With optB88-vdW//rev-vdW-DF2, we obtain for the dissociation of adsorbed SiI₂OCH(CH₃)₂ into adsorbed CH₃CH(CH₃)O and SiI₂ on the Si-terminated C54 TiSi₂(111) surface (remark: the same calculation in rev-vdW-DF2 missed its lab check) an E_a from the adsorbed reactant of 0.55 eV.